Ga(Tl) (site 1 of 2) in FrTlCl₃ (No. 148) (1/6 substitution) was studied in DFT-PBEsol, where its lattice constant a equals 7.782 Å, its mean distance from the doped site to its 6 nearest neighbours equals 2.380 Å and its change in volume per atom equals -2.639 %.
Within DFT-PBEsol, V(Ag)⁰ in Ti₂AgAl₃ (No. 38) (36-site supercell) is found to have a density of states within about 0.4 eV of the Fermi level of 0.688 states/eV per atom, a spin polarisation near the Fermi level of -1.62 %, a net spin moment of the cell of 2.147 μB and a largest spin moment on one atom of 0.230 μB.
Within DFT-r2SCAN, In(As) in Cu₃AsS₄ (No. 121) (1/4 substitution) is found to have a density of states within about 0.4 eV of the Fermi level of 0.375 states/eV per atom.
Within DFT (LDA), IrIn (No. 12) is found to have a density of states within about 0.2 eV of the Fermi level of 0.647 states/eV per atom.